cesium lithium europium iodide (Cs2LiEuI6) (Fm-3m) by r2SCAN+rVV10 → field gradient's asymmetry (I) 0.17, quadrupole coupling size (I) 199 MHz, highest NQR line (I) 59.4 MHz
Nb12ZnGa3 intermetallic (Pmmm) by DFT-r2SCAN → reflectance (450 nm) 54 %, reflectance (550 nm) 59 %, reflectance (633 nm) 62 %, reflectance (650 nm) 61 %
V4Al2CN (P-3m1) by DFT-r2SCAN → wavelength (dip in reflectance) 650 nm, reflectance (dip in reflectance) 39 %
YNaAs2O7 (C2) by DFT-r2SCAN → mean Bader charge (Na) 0.90 e, mean Bader charge (Y) 2.34 e, mean Bader charge (As) 2.87 e, mean Bader charge (O) -1.28 e